Simulation summary

r²SCAN-D4//rev-vdW-DF2 run on solid Al(C13H35N3Si3)Cl (C13H35N3Si3 has SMILES C[Si](C)(C)[N-]CCN(CC[N-][Si](C)(C)C)[Si](C)(C)C), molecular crystal, space group P21/c, 4 formula units per primitive cell (remark: the same calculation in rev-vdW-DF2 missed its lab check on differences between like compounds) finished: vibrationless sublimation energy Δ_subE at 0 K = 119.6 kJ/mol, estimated sublimation enthalpy ΔH_sub at 298 K (static ΔE_sub − 2RT) = 114.6 kJ/mol, D4 contribution to ΔE_sub (static) = 80.9 kJ/mol
rev-vdW-DF2 run on solid Zr(C15H39N4Si3)(NHtBu) (C15H39N4Si3 has SMILES C[Si](C)(C)[N-]CCN(CC[N-][Si](C)(C)C)CC[N-][Si](C)(C)C), molecular crystal, space group Cc, 2 formula units per primitive cell, an ordered model of a disordered crystal (remark: this method missed its lab check on differences between like compounds; this functional's sublimation energies depend on the pseudopotentials) finished: vibrationless sublimation energy Δ_subE at 0 K = 140.6 kJ/mol, estimated sublimation enthalpy ΔH_sub at 298 K (static ΔE_sub − 2RT) = 135.6 kJ/mol, intermolecular cohesive energy (molecules fixed in their crystal conformation) = 148.1 kJ/mol, negative of the intramolecular strain energy in the crystal = -7.5 kJ/mol